Calculated properties

r2SCAN+rVV10 predicts that the reaction Si-O + H2S → Si-SH + H-O of one molecule with one Si-O bond in hybrid organosilica glass (SiCOH) with CH2 substituted for one in four bridging oxygens (simulation cell Si32C16O48H32) (reactant complex, one 1.62 Å Si–O bond chosen for a low-energy product, attacked Si bonded to 4 O, leaving O bonded to 2 Si at 131° to the reacting bond) (remark: the glass is a bond-switching model) has a Bader charge of the attacked Si of 3.27 e, a Bader charge of the leaving O of -1.64 e, a Bader charge of the molecule's S of 0.02 e and a Bader charge of the transferred H of 0.01 e. r2SCAN+rVV10 gives the reaction Si-O + NH3 → Si-NH2 + H-O of one molecule with one Si-O bond in non-crystalline Hf2Si2O5N2 (at one 1.65 Å bond picked as typical, with the attacked Si bonded to 2 O and 2 N, and the leaving O to 1 Si and 2 Hf at angles of 85° and 133° to the bond, at the transition state) (remark: a learned potential made the glass; other bonds change too; the highest of 2 saddles; a higher saddle may lie on the way) a Bader charge of the attacked Si of 3.12 e, a Bader charge of the leaving O of -1.45 e, a Bader charge of the molecule's N of -1.35 e and a Bader charge of the transferred H of 0.67 e. r2SCAN+rVV10 predicts that the reaction Si-C + HCl → Si-Cl + H-C of one molecule with one Si-C bond in H-free a-SiO_xC_y with 9 at.% C (cell composition Si42C10O64) (at one 1.88 Å bond picked for a low transition state, with the attacked Si bonded to 2 O and 2 C, and the leaving C to 4 Si at angles of 87°, 109° and 139° to the bond, with the molecule beside it, before it reacts) (remark: the glass is a bond-switching model) has a Bader charge of the attacked Si of 3.02 e, a Bader charge of the leaving C of -2.75 e, a Bader charge of the molecule's Cl of -0.36 e and a Bader charge of the transferred H of 0.35 e. r2SCAN+rVV10 gives the reaction Si-O + NH3 → Si-NH2 + H-O of one molecule with one Si-O bond in amorphous ZrSiO4 (at one 1.64 Å bond picked for a low transition state, with the attacked Si bonded to 4 O, and the leaving O to 1 Si and 2 Zr at angles of 100° and 137° to the bond, with the molecule beside it, before it reacts) (remark: a learned potential made the glass; other bonds change too) a Bader charge of the attacked Si of 3.23 e, a Bader charge of the leaving O of -1.49 e, a Bader charge of the molecule's N of -1.29 e and a Bader charge of the transferred H of 0.44 e. r2SCAN+rVV10 gives the reaction Si-O + NH3 → Si-NH2 + H-O of one molecule with one Si-O bond in non-crystalline Y2Si2O7 (initial state, molecule next to a typical 1.64 Å bond, attacked Si [4 O], leaving O [2 Si, 1 Y, 101° and 121° to the bond]) (remark: a learned potential made the glass; other bonds change too) a Bader charge of the attacked Si of 3.22 e, a Bader charge of the leaving O of -1.63 e, a Bader charge of the molecule's N of -1.53 e and a Bader charge of the transferred H of 0.52 e. r2SCAN+rVV10 gives the reaction Si-O + HBr → Si-Br + H-O of one molecule with one Si-O bond in borophosphosilicate glass (Si28B6P4O75, B:P:Si = 3:2:14) (unreacted molecule beside one Si–O bond (1.62 Å, chosen for a low saddle-point energy), Si under attack 4-fold coordinated by O, leaving O 2-fold by Si at 137° to the bond) (remark: the glass is a bond-switching model) a Bader charge of the attacked Si of 3.27 e, a Bader charge of the leaving O of -1.63 e, a Bader charge of the molecule's Br of -0.18 e and a Bader charge of the transferred H of 0.19 e. r2SCAN+rVV10 predicts that the reaction Si-H + HBr → Si-Br + H2 of one molecule with one Si-H bond in silicon (amorphous, hydrogenated, 10 at.% H, cell formula H12Si108) (at one 1.5 Å bond picked as typical, with the attacked Si bonded to H at 1.50, Si at 2.33, Si at 2.35 and Si at 2.48 Å, and the leaving H to 1 Si, with the molecule beside it, before it reacts) (remark: a learned potential made the glass) has a Bader charge of the attacked Si of 0.33 e, a Bader charge of the leaving H of -0.56 e, a Bader charge of the molecule's Br of -0.34 e and a Bader charge of the transferred H of 0.22 e. r2SCAN+rVV10 predicts that the reaction Si-O + H2S → Si-SH + H-O of one molecule with one Si-O bond in porous organosilicate glass (SiCOH) with two methyl groups to three Si (modelled as Si27C18O45H54) (at one 1.63 Å bond picked as typical, with the attacked Si bonded to 3 O and 1 C, and the leaving O to 2 Si at an angle of 143° to the bond, before the molecule comes) (remark: the glass is a bond-switching model) has a Bader charge of the attacked Si of 3.16 e and a Bader charge of the leaving O of -1.65 e. r2SCAN+rVV10 gives the reaction Si-O + HBr → Si-Br + H-O of one molecule with one Si-O bond in non-crystalline La2Si2O7 (single Si–O bond (1.68 Å) selected for a low-lying transition state, with the Si under attack coordinated by 4 O and the leaving O coordinated by 2 Si + 1 La, angles to the bond 115° and 122°, product state) (remark: a learned potential made the glass; other bonds change too; the molecule splits at another bond first) a Bader charge of the attacked Si of 3.10 e, a Bader charge of the leaving O of -1.50 e, a Bader charge of the molecule's Br of -0.71 e and a Bader charge of the transferred H of 0.66 e.